DFT results

[r²SCAN+rVV10 with HSE06 band edges] trigonal La2O3(0001) on MgV2O6(001): valence-band offset (La2O3 minus MgV2O6) = 0.50 eV, conduction-band offset (La2O3 minus MgV2O6) = 1.79 eV
[r²SCAN+rVV10 with HSE06 band edges] F-43m BeS(110) on Ia-3 Sc2O3(110): valence-band offset (BeS minus Sc2O3) = 2.02 eV, conduction-band offset (BeS minus Sc2O3) = 0.41 eV
[r²SCAN+rVV10 with HSE06 band edges] Zr2N2S(0001) on SiO2(101) [P41212]: valence-band offset (Zr2N2S minus SiO2) = 3.01 eV, conduction-band offset (Zr2N2S minus SiO2) = -3.11 eV
[r²SCAN+rVV10 with HSE06 band edges] P63/mmc InGaO3(11-20) on F-43m CdS(110): valence-band offset (InGaO3 minus CdS) = -1.31 eV, conduction-band offset (InGaO3 minus CdS) = -0.12 eV